4H-SnS₂ (P6₃mc) (+2.25% shear strain between [1-100] and [0001]) was studied in r2SCAN+D3(BJ), where its mean distance to the nearest neighbour equals 2.566 Å, its shortest distance from Sn to its first shell of neighbours equals 2.565 Å and its longest distance from Sn to its first shell of neighbours equals 2.572 Å.